compound	symmetry	method	bulk modulus [GPa]
Ba2 Hf1 O4	Pbam, No. 55	SevenNet-l3i5 (machine-learned potential)	98